First-principles data

[DFT (PBEsol)] orthorhombic In2BN3 (space group Cmc21, #36): ΔEf = -0.28 eV atom⁻¹
[DFT (PBE)] orthorhombic HgMn2S3 (space group Imm2, #44): ΔEf = -0.39 eV atom⁻¹